Simulation summary

When MgRu2Al3 (P4/mmm) is calculated with DFT-r2SCAN (remark: metallic, and in good metals electrons carry most of the heat), the electronic thermal conductivity κ_e at 300 K estimated using the Wiedemann-Franz law is 88 W/m-K, the B/G is 1.39, the P-wave velocity V_P is 6.63 km/s, the shear wave velocity is 4.01 km/s, the average sound speed v_avg is 4.44 km/s, the θ_Debye is 539 K and the lower limit of lattice thermal conductivity is 1.4 W/m-K.
When HfNi₂Si₂ (I4/mmm) is calculated with DFT-r2SCAN (remark: metallic, and in good metals electrons carry most of the heat), the electronic thermal conductivity κ_e at 300 K estimated using the Wiedemann-Franz law is 61 W/m-K, the B/G is 2.21, the P-wave velocity V_P is 5.90 km/s, the shear wave velocity is 3.13 km/s, the average sound speed v_avg is 3.50 km/s, the θ_Debye is 440 K and the lower limit of lattice thermal conductivity is 1.2 W/m-K.
When MnAl2 (Cmcm) is calculated with DFT-r2SCAN (remark: metallic, and in good metals electrons carry most of the heat), the Wiedemann–Franz estimate of the electron thermal conductivity in PBEsol at 300 K is 16 W/m-K, the B/G is 1.22, the P-wave velocity V_P is 7.06 km/s, the shear wave velocity is 4.42 km/s, the average sound speed v_avg is 4.87 km/s, the θ_Debye is 600 K and the lower limit of lattice thermal conductivity is 1.5 W/m-K.
When Cu₄Ge (I4/m) is calculated with DFT-r2SCAN (remark: metallic, and in good metals electrons carry most of the heat), the electronic thermal conductivity κ_e at 300 K estimated using the Wiedemann-Franz law is 110 W/m-K, the B/G is 2.90, the P-wave velocity V_P is 4.92 km/s, the shear wave velocity is 2.39 km/s, the average sound speed v_avg is 2.68 km/s, the θ_Debye is 347 K and the lower limit of lattice thermal conductivity is 1.0 W/m-K.
When BaMgAu2Zn (I-4m2) is calculated with DFT-r2SCAN (remark: metallic, and in good metals electrons carry most of the heat), the electronic thermal conductivity κ_e at 300 K estimated using the Wiedemann-Franz law is 39 W/m-K, the B/G is 3.07, the P-wave velocity V_P is 3.01 km/s, the shear wave velocity is 1.43 km/s, the average sound speed v_avg is 1.61 km/s, the θ_Debye is 167 K and the lower limit of lattice thermal conductivity is 0.39 W/m-K.
When Na2CdPb (F-43m) is calculated with DFT-r2SCAN (remark: metallic, and in good metals electrons carry most of the heat), the electronic thermal conductivity κ_e at 300 K estimated using the Wiedemann-Franz law is 33 W/m-K, the B/G is 1.79, the P-wave velocity V_P is 2.85 km/s, the shear wave velocity is 1.61 km/s, the average sound speed v_avg is 1.79 km/s, the θ_Debye is 182 K and the lower limit of lattice thermal conductivity is 0.39 W/m-K.
We ran DFT-r2SCAN on MgRuIrSn (F-43m) (remark: metallic, and in good metals electrons carry most of the heat) and found that its electronic thermal conductivity κ_e at 300 K estimated using the Wiedemann-Franz law is 210 W/m-K, its B/G is 1.79, its P-wave velocity V_P is 5.31 km/s, its shear wave velocity is 3.00 km/s, its average sound speed v_avg is 3.34 km/s, its θ_Debye is 398 K and its lower limit of lattice thermal conductivity is 1.0 W/m-K.
When Sc₂HfRu₃Si₃ (Amm2) is calculated with DFT-r2SCAN (remark: metallic, and in good metals electrons carry most of the heat), the electronic thermal conductivity κ_e at 300 K estimated using the Wiedemann-Franz law is 13 W/m-K, the B/G is 1.68, the P-wave velocity V_P is 6.44 km/s, the shear wave velocity is 3.71 km/s, the average sound speed v_avg is 4.12 km/s, the θ_Debye is 493 K and the lower limit of lattice thermal conductivity is 1.2 W/m-K.
When HfAu (P4/nmm) is calculated with DFT-r2SCAN (remark: metallic, and in good metals electrons carry most of the heat), the electronic thermal conductivity κ_e at 300 K estimated using the Wiedemann-Franz law is 46 W/m-K, the B/G is 2.28, the P-wave velocity V_P is 3.87 km/s, the shear wave velocity is 2.03 km/s, the average sound speed v_avg is 2.28 km/s, the θ_Debye is 253 K and the lower limit of lattice thermal conductivity is 0.61 W/m-K.
When LaPd₆Si₄ (P-6m2) is calculated with DFT-r2SCAN (remark: metallic, and in good metals electrons carry most of the heat), the electronic thermal conductivity κ_e at 300 K estimated using the Wiedemann-Franz law is 23 W/m-K, the B/G is 3.10, the P-wave velocity V_P is 5.26 km/s, the shear wave velocity is 2.50 km/s, the average sound speed v_avg is 2.81 km/s, the θ_Debye is 334 K and the lower limit of lattice thermal conductivity is 0.91 W/m-K.
We ran DFT-r2SCAN on dimolybdenum nitride (Mo₂N) (Pmmn) (remark: metallic, and in good metals electrons carry most of the heat) and found that its electronic thermal conductivity κ_e at 300 K estimated using the Wiedemann-Franz law is 28 W/m-K, its B/G is 2.84, its P-wave velocity V_P is 7.05 km/s, its shear wave velocity is 3.45 km/s, its average sound speed v_avg is 3.88 km/s, its θ_Debye is 505 K and its lower limit of lattice thermal conductivity is 1.5 W/m-K.
We ran DFT-r2SCAN on SrNiGeN (P4/nmm) (remark: metallic, and in good metals electrons carry most of the heat) and found that its electronic thermal conductivity κ_e at 300 K estimated using the Wiedemann-Franz law is 17 W/m-K, its B/G is 2.15, its P-wave velocity V_P is 5.32 km/s, its shear wave velocity is 2.85 km/s, its average sound speed v_avg is 3.19 km/s, its θ_Debye is 374 K and its lower limit of lattice thermal conductivity is 0.96 W/m-K.